First-principles data

Task: estimate the PBEsol result for C15 KBi2.
Answer: formation enthalpy -0.3 eV/atom